{"formula": "rutile GeO2", "sg": "P4_2/mnm, #136", "case": "N_O-As_Ge, charge +1, spin 1/2, about Cs symmetry, nucleus: Ge with 5 O at 1.85 to 1.94 Å and 1 N at 1.93 Å, 1.93 Å from the atom with the most spin", "xc": "PBEsol on HSE06 geometries", "remark": "the isotropic part lacks core polarization", "isotropic component of the germanium-73 hyperfine tensor [MHz]": 15.5, "uniaxial part (A∥ − A_iso)/2 of the Ge-73 hyperfine tensor [MHz]": 0.34}
{"formula": "diamond-cubic Ge", "sg": "Fd-3m, #227", "case": "V_Ge-Ga_Ge, at the measured lattice, charge 0, spin 1/2, about Cs symmetry, nucleus: Ge with 4 Ge at 2.45 to 2.46 Å, 6.29 Å from the atom with the most spin, mean of 2 alike", "xc": "r2SCAN on HSE06 geometries", "remark": "sensitive to the k-mesh; rough, as it's sensitive to the k-mesh; the isotropic part lacks core polarization", "isotropic component of the germanium-73 hyperfine tensor [MHz]": -7.65, "uniaxial part (A∥ − A_iso)/2 of the Ge-73 hyperfine tensor [MHz]": -0.97}
{"formula": "zinc-blende SiGe", "sg": "F-43m", "case": "interstitial Mn, an ordered alloy, charge +1, spin 2, about C3v symmetry, nucleus: Ge with 4 Si at 2.39 to 2.40 Å, 4.9 Å from the atom with the most spin, mean of 3 alike", "xc": "DD-PBE0 on HSE06 geometries", "remark": "the isotropic part lacks core polarization", "isotropic component of the germanium-73 hyperfine tensor [MHz]": -1.48, "uniaxial part (A∥ − A_iso)/2 of the Ge-73 hyperfine tensor [MHz]": -0.34}